DFT results

| Crystal | Space group | Case | Method | Remark | Isotropic ²⁷Al hyperfine coupling a [MHz] | Axial ²⁷Al hyperfine coupling b (A∥ = a + 2b) [MHz] |
|---|---|---|---|---|---|---|
| wurtzite aluminum nitride | - | (Zn_Al + V_N) complex, charge +1, spin 1/2, about Cs symmetry, nucleus: Al with 4 N at 1.84 to 1.90 Å, 3.14 Å from the atom with the most spin | DD-PBE0 on HSE06 geometries | the isotropic part lacks core polarization | 8.07 | 0.37 |
| alpha-alumina | R-3c | (Hf_Al + Mg_Al) complex, charge -1, spin 1/2, about C3 symmetry, nucleus: Al with 6 O at 1.85 to 1.98 Å, 5.07 Å from the atom with the most spin, mean of 3 alike | PBEsol on HSE06 geometries | the isotropic part lacks core polarization | 15.7 | 0.30 |